Formula	Space group	Theory	Remark	Pugh ratio (K/G)	Longitudinal sound velocity [km/s]	Transverse speed of sound [km/s]	Average speed of sound [km/s]	θ_Debye [K]	Minimum phonon thermal conductivity [W/mK]
Ba1 Ga4 Ir1	Pmma	r2SCAN	metallic, and in good metals electrons carry most of the heat	1.91	3.65	2.03	2.26	243	0.56
Mo5 Ti2 V1	I4/mmm	r2SCAN	metallic, and in good metals electrons carry most of the heat	5.28	5.65	2.20	2.49	299	0.91
Ag2 Al1 Pd1 Sc4	R-3m	r2SCAN	metallic, and in good metals electrons carry most of the heat	2.60	5.00	2.52	2.83	314	0.78
Sc5Mg4	I4/mmm	r2SCAN	metallic, and in good metals electrons carry most of the heat	1.70	5.86	3.36	3.73	386	0.84
Mn3 Rh4 Sn1	I4/mmm	r2SCAN	metallic, and in good metals electrons carry most of the heat	1.95	5.48	3.03	3.37	410	1.1
Al8 Ce1 Cr4	I4/mmm	r2SCAN	metallic, and in good metals electrons carry most of the heat	1.07	6.81	4.39	4.82	563	1.3
La7 O7 Se5 V1	Cmcm	r2SCAN	-	2.17	4.51	2.41	2.69	291	0.69
Fe(H2PO2)3	R-3	r²SCAN+rVV10	-	1.28	4.46	2.76	3.04	419	1.2
Ca3 Cu2 Ga7	R-3m	r2SCAN	metallic, and in good metals electrons carry most of the heat	1.55	4.81	2.83	3.14	354	0.84
Ge2 Mn1 Pd3	Pnma	r2SCAN	metallic, and in good metals electrons carry most of the heat	2.83	4.67	2.29	2.57	310	0.84
B2 Ru3 Yb1	P6/mmm	r2SCAN	metallic, and in good metals electrons carry most of the heat	2.29	5.83	3.06	3.42	434	1.2
Al8 Nb1 Y3	R3m	r2SCAN	metallic, and in good metals electrons carry most of the heat	1.24	6.95	4.33	4.77	533	1.2
Ag2 Ca1 In1 S4	I-42m	r2SCAN	metallic, and in good metals electrons carry most of the heat	3.60	4.07	1.83	2.07	219	0.55
Co1 O6 Ru1 Sr2	C2/m	r²SCAN+U	-	2.30	6.57	3.45	3.86	502	1.4
Ga1 In2 S6 Y1	C2/c	r²SCAN+rVV10	-	2.31	4.00	2.09	2.34	241	0.54
La6RhO12	R-3	r2SCAN	-	2.50	5.63	2.88	3.22	381	1.0
BaLa4Te5	C2/m	r²SCAN+rVV10	metallic, and in good metals electrons carry most of the heat	2.12	3.73	2.01	2.24	204	0.40
AgCu2F6	P21/c	r2SCAN	-	3.11	4.35	2.06	2.32	297	0.87
Sc1 Se4 Sr2 Y1	P2/m	r²SCAN+rVV10	metallic, and in good metals electrons carry most of the heat	1.58	4.86	2.85	3.15	319	0.68
Ca14 La1 Sr1	P4/mmm	r2SCAN	metallic, and in good metals electrons carry most of the heat	1.99	3.98	2.18	2.43	205	0.37
K3Na2InO4	P21/c	r2SCAN	-	2.30	4.71	2.47	2.76	316	0.79
La3CrWO6S3	P63/m	r2SCAN	-	1.85	5.37	3.01	3.35	402	1.0
Pd2 Y3 Zn3	P-62m	r2SCAN	metallic, and in good metals electrons carry most of the heat	3.28	4.02	1.87	2.11	228	0.57
Bi2 Mg6 N1	Fm-3m	r2SCAN	metallic, and in good metals electrons carry most of the heat	9.29	3.40	1.04	1.19	129	0.41
C18H10Ca2CuO14	P-1	r²SCAN+rVV10	-	1.59	5.06	2.96	3.28	452	1.3
Sb3 Sc4 Se1	Pmm2	r2SCAN	metallic, and in good metals electrons carry most of the heat	1.61	5.03	2.93	3.25	332	0.71
Mn3 O8 Zn2	P63mc	r²SCAN+U	-	2.44	7.02	3.62	4.05	556	1.7
Mn1 Ru2 Zr1	P4/mmm	r2SCAN	metallic, and in good metals electrons carry most of the heat	1.95	5.87	3.24	3.61	431	1.1
Ba1 C1 Ga2 Ru2	P4/mmm	r2SCAN	metallic, and in good metals electrons carry most of the heat	1.31	5.26	3.23	3.57	410	0.97
Au1 F5 Pd1	P-1	r2SCAN	-	2.10	3.10	1.67	1.87	225	0.59
Ir6 Sc1 Ta1	P4/mmm	r2SCAN	metallic, and in good metals electrons carry most of the heat	1.75	5.26	3.00	3.33	403	1.0
Ag2 Ba1 La1	Pmn21	r2SCAN	metallic, and in good metals electrons carry most of the heat	2.87	2.85	1.39	1.56	147	0.31